DFT results

compound & space group & theory & remark & highest-frequency Γ mode without LO–TO splitting [cm-1] \\
\hline
Cu4SnSb & P4mm, #99 & PBEsol & without LO-TO splitting & 199 \\
V3NbCo2 & P4/mmm, #123 & r2SCAN & doubtful; without LO-TO splitting & 303 \\